At the HLE16 level, tetragonal SrAcGaO4 in I4mm (on the lattice of SrAcAlO4) shows a direction-averaged optical dielectric constant of 3.801, a direction-averaged n(0) of 1.950 and a double refraction (ne − no) of 0.021.